Li2SrSe2 (P-3m1) by r²SCAN (remark: without LO-TO splitting) -> highest-frequency Γ mode without LO–TO splitting 355 cm^-1
Co6GaAl5 (No. 65), +1% equibiaxial strain in (001) by r²SCAN -> cell volume per atom 11.4 Å³ per atom
RbCdCl2Br (No. 123), uniaxial strain ε = +1% along [001] by HSE -> calculated minimum direct band gap 3.214 eV, m_h* (harmonic average over directions) 0.563 m0, strain-induced change in total energy 0.327 meV atom⁻¹, uniaxial stress (+ tensile, − compressive) 0.421 GPa
Cr2Zn2CoNi (No. 38) by vdW-DF2 -> density of states within about 0.2 eV of the Fermi energy 0.645 states/eV per atom